Simulation summary

At the GGA-PBEsol level, adsorbed atomic C on the (100) surface of TiN in Fm-3m (unreconstructed, with the step along [010], on the vicinal (501) surface with terraces 10.5 Å wide, one C per 8.4 Å of step, with C at the step, bonded to 1 N of the step's edge and 1 Ti of the step's edge) (remark: converged only to about 0.04 eV) shows a work function change relative to the clean surface of 0.65 eV.

According to GGA-PBEsol, the solute Pd on the (110) surface of Mo in Im-3m (unreconstructed vicinal (5 4 -1) surface, steps along [1-11], terrace width 11.5 Å, one Pd per 8.1 Å of step length, Pd adatom attached to the step) (remark: converged only to about 0.04 eV) has a work function change relative to the clean surface of 0.02 eV.